[r2SCAN+D3(BJ)] C2H8FN4O4P (Cc), -2.4% uniaxial strain along [001], other dimensions held: calculated direct band gap = 5.572 eV
[DFT-HSE06] Mg4TiSnO8 (P-1): calculated direct band gap = 4.309 eV
[DFT-HSE06] MgHgZnTe₃ (magnesium mercury zinc telluride) (Imm2): calculated direct band gap = 1.495 eV, hole effective mass (harmonic mean over directions) = 0.269 m0
[DFT-HSE06] Zn₃Hg₅Se₄Te₄ (Cm), P1 ordering, 58% unlike pairs: calculated direct band gap = 0.180 eV
[HSE12s] KAgC₂ (potassium silver carbide) (P4₂/mmc): calculated direct band gap = 3.871 eV, optical transition energy (median) = 7.181 eV
[DFT-HSE06] Cu₂CdGeTe₄ (I-42m), +2% strain applied along the [001] axis: calculated direct band gap = 0.645 eV
[DD-r2SCANH] Bi2Ge2O7 (Fd-3m), +1.2% uniaxial strain along [001]: calculated direct band gap = 4.821 eV
[DD-PBE0] GaAlPAs (P3m1), +1.5% biaxial strain in the (0001) plane: calculated direct band gap = 1.482 eV